Calculated properties

| compound | space group | system | functional | ionisation energy [eV] |
|---|---|---|---|---|
| BaAl₄O₇ | Pmn2₁, no. 31 | (010) face, terminated by 2 O over BaAl₂, from the bulk band edges | HSE06 | 8.10 |
| HgGa4P4Se | R3m | (0001) surface, ending in half a plane of Hg over Se, from the bulk band edges | HSE06 | 5.23 |